Computed values

## SrIr2BeB (P4/mmm)
DFT (PBEsol) results
shear modulus of elasticity: 59 GPa
modulus of elasticity: 145 GPa